Computed values

We ran PBEsol on a cluster of 2 Pt atoms on graphene (not reacted with the substrate) (remark: the same calculation in r2SCAN+rVV10 missed its lab check) and found that its energy of the heaped or upright form less the flat-lying form is -0.02 eV.

We ran PBEsol on a 2-atom Rh cluster on TiN(111), with a full layer of O in the places of the next N, and H on one O in three (not reacted with the substrate) (remark: the same calculation in r2SCAN+rVV10 missed its lab check; rests on an intact structure that is metastable against reacting with the surface; an idealized termination) and found that its energy of the heaped or upright form less the flat-lying form is 0.47 eV.

We ran PBEsol on Rh cluster with 6 atoms on Cu(111) (not reacted with the substrate) (remark: the same calculation in r2SCAN+rVV10 missed its lab check; the program warned about an electronic state) and found that its energy of the heaped or upright form less the flat-lying form is 1.18 eV.

We ran PBEsol on a cluster of 3 W atoms on the bare (0001) surface of α-Al2O3 (not reacted with the substrate) (remark: the same calculation in r2SCAN+rVV10 missed its lab check; the flat form isn't level) and found that its energy of the heaped or upright form less the flat-lying form is 0.36 eV.

When Au_5 cluster on α-cristobalite SiO2(101) with 4.9 single silanols per nm² (not reacted with the substrate) is calculated with r²SCAN+rVV10 (remark: this method missed its lab check), the energy of the heaped or upright form less the flat-lying form is -0.10 eV.

When Al cluster with 6 atoms on W(110) (not reacted with the substrate) is calculated with PBEsol (remark: the same calculation in r2SCAN+rVV10 missed its lab check), the energy of the heaped or upright form less the flat-lying form is 1.14 eV.

When Ru cluster with 3 atoms on Ir(111) (not reacted with the substrate) is calculated with r²SCAN+rVV10 (remark: this method missed its lab check; its magnetic state differs between methods), the energy of the heaped or upright form less the flat-lying form is 2.16 eV.

When Pt cluster with 4 atoms on Mo(110) (not reacted with the substrate) is calculated with RPBE (remark: the same calculation in r2SCAN+rVV10 missed its lab check), the energy of the heaped or upright form less the flat-lying form is 1.95 eV.